DFT results

Compound & System & Functional & Bond distance from Pt to the endocyclic N atom of the ligand [Å] & Minimum Pt–OH bond distance [Å] & Longest Pt–O(hydroxide) bond length [Å] & Pt–OH2 bond length [Å] \\
\hline
aqueous [Pt(C3H4N2)(OH)4(H2O)] & octahedral, singlet, ligand bound by 1 ring N, protonated at ring N; ligand, in any protonation state: pyrazole & B3LYP-D4/C-PCM with no outer waters & 2.045 & 1.964 & 2.021 & 2.113 \\